[MACE-MPA-0 (machine-learned potential)] Cu2GaAlS4 (space group #82): formation enthalpy = -0.71 eV atom⁻¹
[LDA] Sn4ZnSe5 (space group #139), at 1 gigapascals: volume = 24.0 Å3/atom